Relaxed structures from a DFT study of CH3 adsorbed on Al/Co-terminated CoAl(110) precovered with 7.7 Al(CH3) per nm²

They can include metastable forms and reference structures, such as a clean host or a free molecule. Learned potentials proposed many of the starting structures, and made any amorphous part.

A slab (Al39C8Co32H24), relaxed in rev-vdW-DF2 with the first 32 atoms held:
103
Lattice="9.8332 0 0 -3.2777 9.2708 0 0 0 27.5" pbc="T T F"
Al 0 0 6
Co 2.458 0 6
Al 4.917 0 6
Co 7.375 0 6
Co -0.819 2.318 6
Al 1.639 2.318 6
Co 4.097 2.318 6
Al 6.555 2.318 6
Al -1.639 4.635 6
Co 0.819 4.635 6
Al 3.278 4.635 6
Co 5.736 4.635 6
Co -2.458 6.953 6
Al 0 6.953 6
Co 2.458 6.953 6
Al 4.917 6.953 6
Co 0.819 1.159 8.007
Al 3.278 1.159 8.007
Co 5.736 1.159 8.007
Al 8.194 1.159 8.007
Al 0 3.477 8.007
Co 2.458 3.477 8.007
Al 4.917 3.477 8.007
Co 7.375 3.477 8.007
Co -0.819 5.794 8.007
Al 1.639 5.794 8.007
Co 4.097 5.794 8.007
Al 6.555 5.794 8.007
Al -1.639 8.112 8.007
Co 0.819 8.112 8.007
Al 3.278 8.112 8.007
Co 5.736 8.112 8.007
Al 4.909 0.005 10.003
Co 7.367 0.002 10.018
Co -0.814 2.316 10.026
Al 1.64 2.321 10.013
Co 4.103 2.325 10.024
Al 6.559 2.318 10.015
Al -1.637 4.633 10.01
Co 0.82 4.632 10.022
Al 3.285 4.642 10.015
Co 5.735 4.631 10.015
Al -0.002 6.949 10.011
Co -2.454 6.952 10.016
Co 2.452 6.96 10.005
Al 4.915 6.959 9.995
Co -0.826 9.266 10.027
Al 6.551 9.261 10.025
Al 8.219 1.145 11.978
Al 3.264 1.177 11.969
Al -0.017 3.493 12.003
Al 4.935 3.474 12.011
Al 1.665 5.784 11.963
Al 6.558 5.789 11.959
Al -1.626 8.089 12.005
Al 3.23 8.121 11.977
Co 5.744 1.146 12.095
Co 0.83 1.166 12.108
Co 2.466 3.489 12.11
Co 7.372 3.475 12.109
Co -0.825 5.792 12.107
Co 4.144 5.858 12.083
Co 0.823 8.108 12.09
Co 5.71 8.094 12.12
H 5.208 7.947 13.701
C 4.602 6.9 13.755
Al 3.391 4.643 13.943
Al 4.731 0.127 13.957
Al 6.706 2.194 13.968
Al 1.565 2.43 13.98
Al 8.079 4.716 13.983
Al 0.167 6.846 13.965
Al -3.067 9.256 13.977
H 3.769 7.316 14.371
H 5.269 6.397 14.473
C 4.175 0.533 15.825
C 7.122 1.788 15.87
C 1.178 2.6 15.924
C 3.773 4.688 15.889
C 7.699 4.968 15.917
C 0.691 6.611 15.87
H 6.503 7.569 15.914
C 6.688 8.651 15.858
H 3.142 0.202 16.006
H 4.223 1.613 16.023
H 1.73 6.935 16.042
H 7.04 0.708 16.069
H 8.142 2.106 16.125
H 0.85 3.627 16.143
H 6.654 4.709 16.147
H 4.384 3.811 16.164
H 0.61 5.563 16.19
H 4.327 5.584 16.204
H -1.963 6.005 16.236
H 0.39 1.921 16.272
H -2.211 8.864 16.401
H 5.875 9.149 16.409
H 2.071 2.405 16.535
H -1.498 4.327 16.546
H 2.86 4.635 16.496
H 0.052 7.201 16.544
H 4.812 0.036 16.571
H 6.441 2.3 16.567

A slab (Al39C8Co32H24), relaxed in rev-vdW-DF2 with the first 32 atoms held:
103
Lattice="9.8332 0 0 -3.2777 9.2708 0 0 0 27.5" pbc="T T F"
Al 0 0 6
Co 2.458 0 6
Al 4.917 0 6
Co 7.375 0 6
Co -0.819 2.318 6
Al 1.639 2.318 6
Co 4.097 2.318 6
Al 6.555 2.318 6
Al -1.639 4.635 6
Co 0.819 4.635 6
Al 3.278 4.635 6
Co 5.736 4.635 6
Co -2.458 6.953 6
Al 0 6.953 6
Co 2.458 6.953 6
Al 4.917 6.953 6
Co 0.819 1.159 8.007
Al 3.278 1.159 8.007
Co 5.736 1.159 8.007
Al 8.194 1.159 8.007
Al 0 3.477 8.007
Co 2.458 3.477 8.007
Al 4.917 3.477 8.007
Co 7.375 3.477 8.007
Co -0.819 5.794 8.007
Al 1.639 5.794 8.007
Co 4.097 5.794 8.007
Al 6.555 5.794 8.007
Al -1.639 8.112 8.007
Co 0.819 8.112 8.007
Al 3.278 8.112 8.007
Co 5.736 8.112 8.007
Al 4.909 0.006 10.023
Co 7.372 0.003 10.021
Al 1.641 2.315 9.987
Co 4.104 2.302 10.01
Al 6.554 2.319 10.018
Co 9 2.324 10.011
Al -1.63 4.629 10.027
Co 0.809 4.646 10.009
Al 3.283 4.647 9.997
Co 5.746 4.642 10.024
Co 7.371 6.942 10.024
Al -0.002 6.954 10.017
Co 2.455 6.955 10.02
Al 4.919 6.951 10.029
Co -0.803 9.27 10.01
Al 6.547 9.262 9.999
Co 0.797 1.133 11.939
Co 2.474 3.505 11.933
Al 8.184 1.171 12.02
Al 0.08 3.421 12.04
Al 4.891 3.483 11.968
Al 1.622 5.801 12.019
Al 6.569 5.785 12.032
Al -1.654 8.134 11.968
Al 3.297 8.097 11.973
Al 3.212 1.205 12.125
Co 5.719 1.159 12.096
Co 7.385 3.477 12.11
Co -0.816 5.786 12.106
Co 4.092 5.788 12.128
Co 0.816 8.13 12.092
Co 5.737 8.116 12.129
Al 0.111 0.216 13.923
Al 3.099 4.455 13.918
Al 6.389 2.427 13.969
Al -1.484 4.532 13.989
Al 4.957 6.919 14.005
Al -0.166 7.083 13.967
Al 1.818 9.142 13.968
C 0.066 0.678 15.841
C 2.651 4.296 15.828
C 2.389 8.742 15.826
C 5.888 2.7 15.87
C -1.109 4.283 15.917
C -0.589 7.488 15.856
H 0.662 1.589 16.011
H 1.978 3.434 15.966
C 5.233 6.71 15.953
H 2.368 7.66 16.032
H 3.411 9.103 16.016
H 4.895 2.276 16.082
H 5.861 3.77 16.121
H 6.149 6.116 16.119
H -1.596 7.136 16.127
H -0.543 8.57 16.053
H 8.868 0.888 16.172
H -1.096 3.215 16.174
H -0.131 4.705 16.187
H 2.12 5.192 16.195
H 4.405 6.181 16.442
H 3.525 4.148 16.477
H 5.37 7.67 16.468
H -2.813 9.158 16.49
H 6.602 2.221 16.557
H 7.974 4.767 16.56
H 0.123 7.001 16.557
H 1.733 9.218 16.57
H 2.247 6.54 18.461
H 0.857 5.281 18.575
C 1.193 6.314 18.602
H 0.529 7.084 18.984

A slab (Al39C8Co32H24), relaxed in rev-vdW-DF2 with the first 32 atoms held:
103
Lattice="9.8332 0 0 -3.2777 9.2708 0 0 0 27.5" pbc="T T F"
Al 0 0 6
Co 2.458 0 6
Al 4.917 0 6
Co 7.375 0 6
Co -0.819 2.318 6
Al 1.639 2.318 6
Co 4.097 2.318 6
Al 6.555 2.318 6
Al -1.639 4.635 6
Co 0.819 4.635 6
Al 3.278 4.635 6
Co 5.736 4.635 6
Co -2.458 6.953 6
Al 0 6.953 6
Co 2.458 6.953 6
Al 4.917 6.953 6
Co 0.819 1.159 8.007
Al 3.278 1.159 8.007
Co 5.736 1.159 8.007
Al 8.194 1.159 8.007
Al 0 3.477 8.007
Co 2.458 3.477 8.007
Al 4.917 3.477 8.007
Co 7.375 3.477 8.007
Co -0.819 5.794 8.007
Al 1.639 5.794 8.007
Co 4.097 5.794 8.007
Al 6.555 5.794 8.007
Al -1.639 8.112 8.007
Co 0.819 8.112 8.007
Al 3.278 8.112 8.007
Co 5.736 8.112 8.007
Co 2.473 0.005 10.005
Al 4.902 0.01 10.018
Al 1.647 2.342 10.02
Co 4.093 2.321 10.035
Al 6.557 2.309 10.013
Co 9.006 2.321 9.988
Al -1.628 4.63 10.03
Co 5.739 4.63 10.018
Co -2.449 6.931 10.002
Al 4.919 6.94 9.989
Al -0.007 6.956 10.031
Co 2.457 6.97 9.997
Co 4.078 9.268 9.994
Al 6.548 9.25 9.989
Co 0.821 4.641 10.057
Al 3.283 4.644 10.053
Co 0.84 1.163 11.928
Al 8.283 1.085 11.96
Al -0.075 3.384 12.036
Al 4.931 3.463 11.99
Al 6.623 5.762 12.01
Al 1.713 5.894 11.964
Co 5.695 8.013 11.981
Al 3.26 8.131 11.983
Al -1.714 8.163 11.963
Co 5.748 1.133 12.098
Al 3.235 1.2 12.056
Co 7.342 3.438 12.077
Co 4.205 5.875 12.135
Co 0.79 8.146 12.11
Co 2.415 3.583 12.246
Co -0.748 5.792 12.178
H 5.565 7.991 13.679
C 4.825 7.067 13.758
Al 4.876 0.028 13.993
Al 1.284 2.03 14.013
Al 6.813 2.084 13.953
Al 3.624 4.561 14.015
Al -0.316 7.209 14.016
Al 8.117 4.52 14.055
Al 0.879 4.666 14.142
H 4.007 7.531 14.352
H 5.399 6.469 14.49
H -2.464 7.645 15.322
H 7.933 0.439 15.566
H 2.428 6.396 15.61
C -1.401 7.818 15.556
C 7.678 1.51 15.653
C 1.529 5.772 15.731
H -1.268 8.896 15.682
H 8.614 2.068 15.799
H 5.231 3.594 15.778
C 4.319 4.21 15.827
C 4.878 0.051 15.986
C 1.476 1.901 16.001
C 7.694 4.785 15.999
H 6.956 5.587 16.144
H 0.752 6.43 16.152
H 2.494 1.606 16.3
H 4.827 1.082 16.368
H 0.775 1.156 16.405
H 3.583 3.65 16.421
H 4.582 5.122 16.384
H 0.77 8.761 16.431
H 2.538 8.885 16.363
H 1.249 2.857 16.498
H 7.296 3.876 16.465
H 1.742 5.036 16.524
H -1.191 7.339 16.522
H 7.069 1.637 16.558
H -1.234 5.064 16.56

A slab (Al39C8Co32H24), relaxed in rev-vdW-DF2 with the first 32 atoms held:
103
Lattice="9.8332 0 0 -3.2777 9.2708 0 0 0 27.5" pbc="T T F"
Al 0 0 6
Co 2.458 0 6
Al 4.917 0 6
Co 7.375 0 6
Co -0.819 2.318 6
Al 1.639 2.318 6
Co 4.097 2.318 6
Al 6.555 2.318 6
Al -1.639 4.635 6
Co 0.819 4.635 6
Al 3.278 4.635 6
Co 5.736 4.635 6
Co -2.458 6.953 6
Al 0 6.953 6
Co 2.458 6.953 6
Al 4.917 6.953 6
Co 0.819 1.159 8.007
Al 3.278 1.159 8.007
Co 5.736 1.159 8.007
Al 8.194 1.159 8.007
Al 0 3.477 8.007
Co 2.458 3.477 8.007
Al 4.917 3.477 8.007
Co 7.375 3.477 8.007
Co -0.819 5.794 8.007
Al 1.639 5.794 8.007
Co 4.097 5.794 8.007
Al 6.555 5.794 8.007
Al -1.639 8.112 8.007
Co 0.819 8.112 8.007
Al 3.278 8.112 8.007
Co 5.736 8.112 8.007
Co 7.375 0.025 10.039
Al 1.632 2.305 9.962
Co 4.121 2.314 9.986
Al 6.544 2.316 10.035
Co 8.998 2.319 10.01
Co 5.753 4.633 10.025
Al 8.178 4.644 10.017
Co 0.803 4.651 9.974
Al 3.309 4.657 9.989
Al -0.015 6.945 10.026
Co 2.445 6.934 9.998
Co -2.462 6.96 10.043
Al 4.926 6.961 10.048
Co -0.823 9.257 10.023
Al 1.637 9.264 10.018
Al 9.828 0.005 10.053
Co 2.454 3.47 11.84
Al 3.292 1.187 11.948
Al 0.019 3.491 11.928
Al 3.226 8.034 11.91
Al 1.654 5.717 12.026
Co 0.894 1.232 12.092
Al 8.244 1.245 12.081
Al 4.86 3.498 12.073
Co 7.323 3.492 12.064
Co -0.853 5.778 12.108
Co 4.086 5.786 12.073
Al 6.502 5.848 12.09
Al -1.666 8.129 12.061
Co 0.781 8.062 12.099
Co 5.696 8.208 12.14
Co 5.732 1.091 12.153
Al 1.862 2.664 13.864
Al -1.511 4.446 13.944
Al 4.653 0.056 13.996
Al 0.205 0.204 14.046
Al 6.568 2.283 14.039
C 4.603 5.263 13.975
Al 0.033 6.846 14
Al 4.254 8.788 14.116
H 4.644 4.21 14.305
H 5.511 5.737 14.398
H 3.735 5.69 14.498
C 2.264 3.392 15.663
C -1.017 3.755 15.739
H 1.941 4.445 15.665
C 3.849 0.415 15.766
H 3.504 1.45 15.822
H 8.591 2.682 15.827
H 3.35 3.428 15.819
H 2.787 7.331 15.806
C 3.659 7.997 15.848
C 6.055 2.709 15.926
H 0.054 3.865 15.901
H -0.301 9.05 15.941
C 0.322 0.03 16.038
C 0.144 6.648 15.978
H 4.997 2.519 16.113
H 6.242 3.766 16.157
H 4.516 7.388 16.181
H 0.461 5.646 16.278
H -2.779 8.248 16.316
H -0.856 6.807 16.421
H 9.22 0.34 16.527
H 1.132 0.634 16.468
H 1.81 2.882 16.524
H 0.823 7.361 16.454
H 4.554 0.261 16.596
H 8.304 4.272 16.564
H 3.476 8.77 16.609
H 6.622 2.104 16.651

A slab (Al39C8Co32H24), relaxed in rev-vdW-DF2 with the first 32 atoms held:
103
Lattice="9.8332 0 0 -3.2777 9.2708 0 0 0 27.5" pbc="T T F"
Al 0 0 6
Co 2.458 0 6
Al 4.917 0 6
Co 7.375 0 6
Co -0.819 2.318 6
Al 1.639 2.318 6
Co 4.097 2.318 6
Al 6.555 2.318 6
Al -1.639 4.635 6
Co 0.819 4.635 6
Al 3.278 4.635 6
Co 5.736 4.635 6
Co -2.458 6.953 6
Al 0 6.953 6
Co 2.458 6.953 6
Al 4.917 6.953 6
Co 0.819 1.159 8.007
Al 3.278 1.159 8.007
Co 5.736 1.159 8.007
Al 8.194 1.159 8.007
Al 0 3.477 8.007
Co 2.458 3.477 8.007
Al 4.917 3.477 8.007
Co 7.375 3.477 8.007
Co -0.819 5.794 8.007
Al 1.639 5.794 8.007
Co 4.097 5.794 8.007
Al 6.555 5.794 8.007
Al -1.639 8.112 8.007
Co 0.819 8.112 8.007
Al 3.278 8.112 8.007
Co 5.736 8.112 8.007
Al 1.672 2.345 9.975
Co 4.105 2.298 10.026
Al 6.549 2.312 10.036
Co 9.003 2.318 9.985
Al 3.269 4.617 9.987
Co 5.76 4.636 9.998
Al 8.195 4.628 10.012
Co 0.808 4.658 10.001
Al 0.008 6.949 10.021
Co 7.375 6.936 10.024
Co 2.451 6.955 10.019
Al 4.934 6.98 10.016
Al 6.534 9.246 9.999
Co -0.801 9.261 9.997
Co 7.362 0 10.078
Al 1.637 9.264 10.06
Co 0.856 1.169 11.829
Co 4.133 5.782 11.868
Al 8.271 1.243 12.024
Al 0.082 3.425 11.97
Co 2.5 3.483 12.025
Al 4.897 3.519 11.989
Al -1.672 8.128 11.954
Al 3.251 1.16 12.098
Co 7.375 3.496 12.077
Co -0.802 5.74 12.059
Al 1.7 5.737 12.111
Al 6.549 5.811 12.078
Al 3.239 8.017 12.071
Co 0.767 8.065 12.116
Co 5.782 1.139 12.205
Co 5.732 8.19 12.321
Al 0.508 0.488 13.924
Al 6.364 2.516 14.016
C 2.04 4.003 13.957
Al -1.466 4.493 13.95
Al 4.533 6.502 13.963
Al -0.275 7.015 13.959
Al 1.633 9.094 14.062
Al 4.332 9.154 14.237
H 1.942 5.05 14.325
H 1.173 3.47 14.37
H 2.938 3.614 14.465
H 2.235 1.395 15.539
C 1.179 1.115 15.673
C 5.744 2.987 15.835
C -1.082 4.044 15.848
H -2.027 6.721 15.84
C -0.998 7.115 15.807
H 4.67 2.757 15.933
C 4.317 6.134 15.902
H 0.643 2.031 15.957
H 8.652 2.963 16.009
H 5.881 4.056 16.036
C 1.409 9.13 16.045
H -0.056 4.334 16.12
H 3.956 5.108 16.056
C 8.055 0.147 16.185
H -1.027 8.148 16.159
H 3.697 0.225 16.343
H 3.575 6.819 16.339
H 5.642 8.776 16.408
H 1.094 0.416 16.514
H 5.424 0.511 16.52
H 8.292 1.162 16.523
H 8.063 4.538 16.547
H 5.251 6.26 16.472
H -0.397 6.542 16.526
H 1.528 8.119 16.466
H 6.276 2.434 16.621
H 3.931 9.044 16.773
